Simulation summary

[HSE06-D3(BJ)//r²SCAN+rVV10] CdF₂(111), reaction Cd* + 2 F* + 2 CH4(g) → Cd vacancy + Cd(CH3)2(g) + 2 HF(g) at a top Cd atom (originally bonded to 7 F), 1.50 nm² cell (remark: r2SCAN+rVV10 missed its lab check on which materials etch): overall reaction energy, normalised to the number of atoms removed = 5.46 eV
[HSE06-D3(BJ)//r²SCAN+rVV10] bulk ZrF4 (C2/c), etch reaction ZrF4(s) + 3 H2(g) → ZrH3F(g) + 3 HF(g) (remark: only r2SCAN+rVV10 has a lab check's verdict): overall reaction energy, normalised to the number of atoms removed = 8.84 eV
[rev-vdW-DF2//r²SCAN+rVV10] bulk In2O3 (Ia-3), etch reaction 1/2 In2O3(s) + 3 HCl(g) + 2 NMe3(g) → InCl3(NMe3)2(g) + 1.5 H2O(g) (remark: only r2SCAN+rVV10 has a lab check's verdict): overall reaction energy, normalised to the number of atoms removed = -2.76 eV
[rev-vdW-DF2//r²SCAN+rVV10] periodic bulk crystal of ScF₃ (Pm-3m), etch reaction ScF3(s) + Hacac(g) → ScF2(acac)(g) + HF(g) (remark: only r2SCAN+rVV10 has a lab check's verdict): overall reaction energy, normalised to the number of atoms removed = 2.45 eV
[ωB97M-V//r²SCAN+rVV10] periodic bulk crystal of LaF₃ (P-3c1), etch reaction LaF3(s) + 3 Hacac(g) → La(acac)3(g) + 3 HF(g) (remark: only r2SCAN+rVV10 has a lab check's verdict): overall reaction energy, normalised to the number of atoms removed = 3.75 eV
[RPBE//r²SCAN+rVV10] NiCl₂(10-14), reaction Ni* + 2 Cl* + 2 HI(g) → Ni vacancy + NiI2(g) + 2 HCl(g) at a top Ni atom (originally bonded to 5 Cl), 1.44 nm² cell (remark: r2SCAN+rVV10 missed its lab check on which materials etch): overall reaction energy, normalised to the number of atoms removed = 0.83 eV
[ωB97M-V//r²SCAN+rVV10] amorphous GaF₃, reaction Ga* + 3 F* + 3 SiCl4(g) → Ga vacancy + GaCl3(g) + 3 SiFCl3(g) at a top Ga atom (originally bonded to 5 F), 1.39 nm² cell (remark: r2SCAN+rVV10 missed its lab check on which materials etch; one site of one small amorphous model): overall reaction energy, normalised to the number of atoms removed = 0.23 eV
[ωB97M-V//r²SCAN+rVV10] amorphous Al2O3 with 7.2 F per nm², reaction Al* + 3 F* + 2 H(Me2amd)(g) → Al vacancy + AlF(Me2amd)2(g) + 2 HF(g) (Me2amd = N,N'-dimethylacetamidinate) at a top Al atom (originally bonded to 2 O and 2 F), 1.11 nm² cell (remark: r2SCAN+rVV10 missed its lab check on which materials etch; one patch of a glass that a learned potential made; the surface is metastable, as it has a lower form): overall reaction energy, normalised to the number of atoms removed = 3.37 eV
[RPBE//r²SCAN+rVV10] LiF(100), reaction Li* + F* + C2H6(g) → Li vacancy + Li(C2H5)(g) + HF(g) at a top Li atom (originally bonded to 5 F), 1.18 nm² cell (remark: r2SCAN+rVV10 missed its lab check on which materials etch): overall reaction energy, normalised to the number of atoms removed = 6.00 eV
[ωB97M-V//r²SCAN+rVV10] amorphous AlF3, reaction Al* + 3 F* + 2 SiH4(g) → Al vacancy + AlH2F(g) + 2 SiH3F(g) at a top Al atom (originally bonded to 5 F), 1.39 nm² cell (remark: r2SCAN+rVV10 missed its lab check on which materials etch; one site of one small amorphous model): overall reaction energy, normalised to the number of atoms removed = 5.25 eV
[RPBE//r²SCAN+rVV10] amorphous HfF₄, reaction Hf* + 4 F* + pyridine(g) → Hf vacancy + HfF4(py)(g) (py = pyridine) at a top Hf atom (originally bonded to 6 F), 1.39 nm² cell (remark: not checked against measurements; one site of one small amorphous model): overall reaction energy, normalised to the number of atoms removed = 0.02 eV
[HSE06-D3(BJ)//r²SCAN+rVV10] amorphous ZrF4, reaction Zr* + 4 F* + SiCl4(g) → Zr vacancy + ZrF3Cl(g) + SiFCl3(g) at a top Zr atom (originally bonded to 6 F), 1.39 nm² cell (remark: r2SCAN+rVV10 missed its lab check on which materials etch; one site of one small amorphous model): overall reaction energy, normalised to the number of atoms removed = 2.44 eV